Computed values

Crystal & Space group & System & Functional & Remark & Result \\
\hline
Ti$_{4}$GeC$_{2}$P & P$\bar{6}$m2, #187 & - & PBEsol & - & ΔH$_{f}$ -1.0 eV/atom \\
Ti$_{2}$CSi & Imm2, #44 & - & r²SCAN & - & ΔH$_{f}$ -0.5 eV/atom \\
Sc$_{3}$Pt$_{2}$ & P$\bar{3}$m1, #164 & - & HSE06 & without LO-TO splitting & maximum zone-center phonon frequency (no LO-TO splitting) 256 1/cm \\
LaPd & Cmcm, #63 & - & r²SCAN & - & lowest q = 0 optical phonon frequency ν$_{opt}$ (minus sign if imaginary) 65.83 1/cm \\
MgZrPtAg & F$\bar{4}$3m, #216 & - & HSE06 & - & V/N 18 Å^3/atom \\
NbVN & P4/nmm & - & PBEsol & - & V/N 11 Å^3/atom \\
hexagonal BaBr$_{2}$ & - & -3% uniaxial strain along [1-100] & LDA & - & computed E$_{g}$ 3.5 eV \\
Ag$_{2}$CdGeS$_{2}$Se$_{2}$ & Fmm2, #42 & - & r2SCANh & - & V/N 25 Å^3/atom \\
Fr$_{2}$CdH$_{4}$ & I4/mmm, #139 & - & PBEsol & - & bulk modulus B$_{0}$ 16 GPa \\
Hf$_{2}$RuAu & Fm$\bar{3}$m, #225 & - & r²SCAN & - & ΔH$_{f}$ -0.5 eV/atom \\
CdZn3S2Te2 & Pm & - & AM05+U & - & electron effective mass m* 0.14 m_e \\
Ba$_{2}$O$_{2}$Te & C2/m, #12 & - & PBEsol & - & computed direct gap E$_{g}$,dir 1.444 eV \\
Cu$_{2}$MgGeSe$_{4}$ & I$\bar{4}$2m, #121 & - & PET-MAD-S 1.6 (machine-learned potential) & - & C44 32.23 GPa; Hill-averaged Poisson ratio 0.333; isotropic aggregate V$_{P}$ 4.242 km s⁻¹; S-wave velocity of the polycrystalline material 2.121 km s⁻¹; Θ$_{D}$ (elastic) 250.2 K \\
ordered Ge$_{0.25}$Si$_{0.75}$ & Cmcm, #63 & -2.25% biaxial strain in the (001) plane, other dimensions held & r2SCAN0 & - & computed E$_{g}$ 1.6 eV \\
CdZnSi$_{2}$Sb$_{2}$P$_{2}$ & C2, #5 & - & PBEsol & - & isotropic aggregate V$_{P}$ 4.857 km s⁻¹; S-wave velocity of the polycrystalline material 2.677 km s⁻¹; Θ$_{D}$ (elastic) 308.9 K \\
ZrTiAs & I4/mmm, #139 & at 15 GPa & HSE06 & - & lowest q = 0 optical phonon frequency ν$_{opt}$ (minus sign if imaginary) 132.5 1/cm \\
Y2VAsO8 & I-4m2 & - & PET-OMat-S (machine-learned potential) & - & lattice thermal conductivity at 300 K, averaged over x, y and z 7.451 W/m-K; κ$_{L}$ (⊥ c, 300 K) 6.179 W/m-K; lattice thermal conductivity parallel to c (300 K) 9.995 W/m-K; orientation-averaged phonon thermal conductivity at 300 K for isotopically pure material 7.462 W/m-K \\
Mg2Pd2Zn & Immm & - & PBEsol & - & V/N 17 Å^3/atom \\
Sr$_{2}$SnS$_{3}$Se & Ama2, #40 & - & GW (G₀W₀@r2SCAN) & - & computed E$_{g}$ 3.8 eV \\
InAlS$_{3}$ & R3m, #160 & +2.25% biaxial strain in the (0001) plane & vdW-DF2 & - & ΔE vs. the undeformed cell 8.395 meV atom⁻¹; average in-plane stress (tensile positive) 2.334 GPa \\
Al$_{4}$PAs$_{2}$Sb & I$\bar{4}$, #82 & on the lattice of Ga4PAs2Sb & PBEsol0 & - & computed direct gap E$_{g}$,dir 2.283 eV \\
TiHf$_{2}$CN$_{2}$ & I4mm, #107 & - & r²SCAN & - & ΔH$_{f}$ -1.7 eV/atom \\
Mg$_{5}$ZnO$_{6}$ & P$\bar{6}$m2, #187 & +1% biaxial strain in the (11-20) plane & r²SCAN & - & V/N 11 Å^3/atom \\
MgBePN$_{3}$ & Cm, #8 & - & PBEsol & - & isotropic aggregate V$_{P}$ 9.831 km s⁻¹; S-wave velocity of the polycrystalline material 5.490 km s⁻¹; Θ$_{D}$ (elastic) 860.5 K \\